DFT results

## initially bare amorphous InGaZnO4, after replacing 3.4 O per nm² by 2 F each, 1.16 nm² cell
r2SCAN+rVV10 results
remark: a rebuilt layer, which a real surface needn't reach; from a provisional projection; one patch of a glass that a learned potential made
pre-modification mean ICOHP of the back bonds to O that survive, at surface Ga that becomes bonded to 1 added F: -5.84 eV
back-bond strength as mean ICOHP after modification, intact Ga–O bonds of surface Ga bonded to 1 added F: -6.33 eV

## non-crystalline Ga2O3, O atom (bonded to 3 Ga; 3.30 Å from the defect) at an O vacancy holding two H (charge +2; as one H on metal and a hydroxyl; the missing O was bonded to 4 Ga; nearest metals Ga at 1.8 Å, Ga at 2.1 Å, Ga at 2.2 Å, Ga at 2.4 Å and Ga at 3.3 Å)
r2SCAN results
remark: such values missed their lab check; a learned potential made the glass
¹⁷O quadrupolar coupling constant C_Q: 5.57 MHz
asymmetry parameter of the nuclear quadrupole interaction: 0.31

## dissociation of adsorbed SiHI2 into adsorbed SiHI and I on Mo(111)
harmonic transition-state theory on r2SCAN+rVV10//rev-vdW-DF2 results
remark: the same calculation in rev-vdW-DF2 missed its lab check on barriers; the saddle is mainly another motion than the bond's breaking; a reactant or product has no intact minimum; further bonds break past the saddle
200 °C forward rate constant, log10(k/s⁻¹): 12.0
300 °C forward rate constant, log10(k/s⁻¹): 12.1
400 °C forward rate constant, log10(k/s⁻¹): 12.2

## the aqueous cleavage of the Si-O bond of Si(OH)F2-OSiH3 (a cluster model of SiO2) by HF2⁻, 4 further explicit waters, etchant at 1 mol/L, associative path
ωB97M-V/SMD//B3LYP-D4 results
remark: this method missed its lab check
free energy of the pre-reaction complex with respect to the isolated reactants at 25 °C: 23.4 kJ/mol
ΔG‡(TS1) relative to separated reactants (Si–F formation + 2 H transfers, 25 °C): 25.4 kJ/mol
G_rel of the 1st intermediate (adduct, T = 25 °C, referenced to separated reactants): -6.3 kJ/mol
Gibbs free energy of TS2 (Si–F bond formation with H transfer) relative to the separated reactants at 25 °C: 21.3 kJ/mol
G_rel of intermediate 2 (adduct, 25 °C, reference: reactants at infinite separation): 6.5 kJ/mol
ΔG(separated reactants → adduct IM3) at 25 °C: -4.0 kJ/mol

## fcc Cu(111)/Cu(111) interface with 12 × 10¹⁴ H atoms/cm² between the two sides, layers listed bottom to top, parallel close-packed rows, the two electrodes aligned
r2SCAN results
remark: an idealized interface
Bader net charge per nm² of interface, H: -3.4 e/nm²

## polar orthorhombic (Pca21) Hf0.5Zr0.5O2 with La on 6.25% of the cation sites, Sc on 6.25% of the cation sites and compensating vacancies on 3.12% of the O sites, stress-free, one quasi-random Hf14Zr14La2Sc2O62 cell, uniform polarization reversal through the tetragonal structure
HSE06 on r2SCAN+rVV10 geometries results
remark: not checked against measurements; the polar phase is strongly distorted; the tetragonal structure is distorted; the reversed state isn't stable
barrier to the t-phase: 25.0 meV per formula unit

## dissociative electron attachment to gas-phase CH2FCH=CH2 forming CH2FCHCH⁻ + H, parent molecule: 3-fluoropropene
CCSD(T)//ωB97X-D3(BJ) results
remark: not checked against measurements
thermochemical threshold at 0 K: 3.54 eV

## isolated neutral Tc–Os atom pair, spin-polarized (unrestricted), lowest state found
scalar-relativistic Hartree-Fock results
remark: unlike r2SCAN's
net number of unpaired electrons at 0.35 Å: 3
net number of unpaired electrons at 0.8 Å: 5
net number of unpaired electrons at 0.9 Å: 5
net number of unpaired electrons at 1 Å: 5
net number of unpaired electrons at 1.8 Å: 1

## OH-terminated α-cristobalite SiO2(101) bearing 4.9 single Si–OH groups per square nanometer, surface O atom (bonded to Si, and to W of the adsorbate; 0.4 Å below the adsorbate-free surface's top heavy atom) beside the adsorbed product of the step O-H* + WCl5 → O-WCl4* + HCl, surface coverage 0.61 nm⁻²
r2SCAN on r2SCAN+rVV10 geometries results
remark: the product may have lower forms
O Bader charge (ground state): -1.25 e
q_Bader(O) with the core hole (hole charge included): -0.78 e

## baddeleyite (zirconia), O-site vacancy, O sublattice position coordinated by 4 Zr atoms, mean separation 2.21 Å, total spin magnetization 0 μB (charge state 0), 1 μB (charge state -1)
DD-r2SCAN + one-dimensional multiphonon theory with HSE06 coupling results
remark: from an extrapolated curve; near or past the s-wave limit, so it only shows fast capture; such values missed their lab check badly, and real capture can be far faster
electron capture cross section by direct multiphonon emission at 300 K for the defect in charge state 0: 3.2e-14 cm²

## the reaction CH3* → CH2* + H* on Pt(111)
rev-vdW-DF2 results
remark: this method missed its lab check
reaction barrier measured from the adsorbed reactant: 0.70 eV

## transgranular (lattice) diffusion of Ni in fcc Al
RPBE results
remark: the same calculation in r2SCAN missed its lab check
Q = E_f + E_m (E_f = 0 if no defect must form): 1.44 eV

## gas-phase reaction B(NHtBu)3 → B(NH2)(NHtBu)2 + Me2C=CH2
ωB97M-V//PBE0-D3(BJ) results
remark: not checked against measurements
H_TS − H_reactants at 298 K, single step: 280.9 kJ/mol
activation Gibbs energy ΔG‡ at 298 K and 1 bar for a single step: 283 kJ/mol
activation Gibbs energy ΔG‡ at 500 K and 1 bar for a single step: 285 kJ/mol
activation Gibbs energy ΔG‡ at 700 K and 1 bar for a single step: 286 kJ/mol

## a-In–Ga–Zn–O with cation ratio In:Ga:Zn = 2:1:3, O atom (bonded to 1 In and 3 Zn; 3.64 Å from the defect) at interstitial H (charge -1; as H on metal; nearest metals Zn at 1.6 Å, Zn at 1.9 Å, Zn at 2.8 Å, Zn at 3.0 Å and In at 3.1 Å)
LAK on r2SCAN geometries results
remark: such values missed their lab check; a learned potential made the glass; the structure isn't a minimum in HSE06; usually not the lowest form at this charge
¹⁷O quadrupolar coupling constant C_Q: 2.21 MHz

## chlorine-passivated silicon (001) surface with 2×1 periodicity, reaction SiH2(g) + Cl* → SiH2Cl* (insertion in a surface bond) at a surface Ge atom next to Si, A = 2.36 nm² per surface cell
transition-state theory on HSE06-D3(BJ)//r2SCAN+rVV10 results
remark: not checked against measurements; a higher saddle may lie on the way; a lower path may exist
log10[k(400 °C)/s⁻¹], starting from the adsorbed state: 4.8
log10[k(600 °C)/s⁻¹], starting from the adsorbed state: 6.6
log10[k(800 °C)/s⁻¹], starting from the adsorbed state: 7.8
log10[k(1000 °C)/s⁻¹], starting from the adsorbed state: 8.6

## one N atom replacing one O atom in amorphous In-Zn oxide (In:Zn atomic ratio 2:1), oxygen position formerly bound to zinc (2.09 Å) and indium (2.15, 2.17, 2.21 Å), electron chemical potential at the CBM, atomic references ½N2 and ½O2
r2SCAN results
remark: a learned potential made the glass; not checked against measurements, and a related check on crystals missed; a single hole may be bound too weakly; one site in one model
formation energy of the defect in the 0 charge state: 4.61 eV

## isolated neutral F–K atom pair, zero of energy at infinitely separated atoms, lowest electronic state obtained
scalar-relativistic CCSD(T) results
remark: not checked against measurements
potential energy of interaction with the atoms 0.9 Å apart: 50.79 eV
potential energy of interaction with the atoms 1 Å apart: 31.97 eV
potential energy of interaction with the atoms 1.1 Å apart: 20.77 eV
potential energy of interaction with the atoms 1.2 Å apart: 13.39 eV
potential energy of interaction with the atoms 1.3 Å apart: 7.934 eV
potential energy of interaction with the atoms 1.4 Å apart: 3.775 eV

## polar o-phase (Pca21) HfO2 (101) film with 4 layers of metal ions and vacuum on both sides, bare slab, polar direction along c
r2SCAN+rVV10 results
remark: not checked against measurements
relative polar displacement (film center/bulk, along P_bulk): 50 %
in-plane cation–anion polar displacement magnitude δ_∥ at the film center: 0.187 Å
surface-normal component of the polar displacement at mid-thickness (cations vs. anions, toward the positive face): 0.021 Å

## gas-phase ion-pair formation e⁻ + MoO2EtCl → MoO2Et⁺ + Cl⁻ + e⁻
PBE0-D3(BJ)//ωB97X-D3(BJ) results
remark: not checked against measurements
thermochemical threshold at 0 K: 8.99 eV

## ZB gallium arsenide, substitutional F on the As site, charge +1, spin 1/2, about Cs symmetry, nucleus: Ga with 4 As at 2.45 to 2.46 Å, 4.04 Å from the atom with the most spin, mean of 2 alike
r2SCAN on HSE06 geometries results
remark: this charge is never the stable one
site spin magnetisation (Voronoi-cell integration): 0.023 electrons

## NbVP (space group #62), r2SCAN-optimized geometry with lattice parameters b < a < c
HSE06 + Boltzmann transport with a constant mean free path results
remark: the same calculation in r2SCAN missed its lab check
normal Hall coefficient at 295 K (low field along a, negative for n-type conduction): -2.79 ×10⁻¹⁰ m³/C
low-field ordinary Hall constant at 295 K for a field applied along the b direction (positive if hole-like): -0.921 ×10⁻¹⁰ m³/C
ordinary weak-field Hall coefficient at 295 K with the field along the c axis (negative for electron-like carriers): -1.13 ×10⁻¹⁰ m³/C
orientation-averaged normal Hall coefficient at 295 K (low field, negative for n-type conduction): -1.61 ×10⁻¹⁰ m³/C

## an O vacancy near the interface of HfO2 on Si(001), 3.8 Å into the amorphous HfO2 from interface 1, the upper (001) face of Si against HfO2, at a site bonded to 4 Hf
HSE06 results
remark: one site in one model; one charge is only metastable; this method missed its lab check
ε(+1/0) − E_VBM, Si: 1.81 eV
CTL (+1/0) depth below the Si CBM: -0.68 eV
(+1/0) charge transition level above the VBM of amorphous HfO2: 4.11 eV
separation between the amorphous HfO2 conduction-band edge and the +1/0 trap level, E_C − E_t: 1.44 eV

## reaction Me-amd* → CH3NC(CH2)NCH3* + H* on Si-terminated IrSi(011) (axes b < a < c), Me-amd: N,N'-dimethylacetamidinate
r2SCAN+rVV10//rev-vdW-DF2 results
remark: not checked against measurements
reaction energy with each species adsorbed separately: 0.52 eV

## aqueous [SiF5(H2O)]⁻, octahedral, singlet
B3LYP-D4/C-PCM with no outer waters results
d_min(Si–F): 1.667 Å
greatest distance from Si to a bonded F atom: 1.688 Å
length of the Si–O(aqua) bond: 2.010 Å